{"compound": "Sc2InGaO6", "space_group": "R3", "method": "PBEsol", "mean electron effective mass [electron masses]": 0.38}